Calculated properties

ZrTiV2N2 in Pm | HISS | density of states within about 0.2 eV of the Fermi level 0.341 states/eV per atom